Calculated properties

Au2InNi, (100)-oriented film, ~8 Å thick ({110} of the parent tetragonal lattice), outermost In replaced by Al | HSEsol (remark: doubtful) | mean density of states in a window of roughly ±0.2 eV centred on EF: 0.260 states/eV per atom
cubic Ge2Pt [Fm-3m] | MACE-MPA-0 (machine-learned potential) | lowest zone-center optical phonon frequency (negative if imaginary): 142.8 1/cm
tetragonal FeNi(100) surface [P4/nmm], thickness t = 6.1 Å | GGA-PBEsol | avg. NN distance rNN: 2.387 Å | slab thickness between the outermost nuclei: 4.756 Å | shortest interatomic distance d_min: 2.372 Å
In4PSb3 [R3m], (11-20) surface, 9.0 Å film | GGA-PBEsol | E_surf: 0.42 J/m^2